First-principles data

Formula	Space group	System	Method	Calculated lowest direct bandgap [eV]
NaAcPb2S4	I4/mmm	(100) surface, 5.9 Å film	hybrid DFT (HSE06)	2.685
LiNbO2	R3m	(11-20) surface, 5.8 Å film	hybrid DFT (HSE06)	0.750